DFT results

| Crystal | Space group | Case | Method | Remark | Surface energy [J/m2] |
|---|---|---|---|---|---|
| (100) SrAu4ZnIn surface | I-4m2 | 10.6 Å slab | LDA | doubtful: it includes the strain energy of another functional's geometry | 1.2 |
| (010) CaPdCd surface | Pnma | 8.6 Å slab | HSEsol | doubtful: it includes the strain energy of another functional's geometry | 1.0 |
| (100) Pt6Ni5Al surface | C2/m | 19.4 Å slab | HSE06 | doubtful: it includes the strain energy of another functional's geometry | 1.5 |
| (100) HfWSi surface | Pnma | 10.3 Å slab | r²SCAN | - | 3.4 |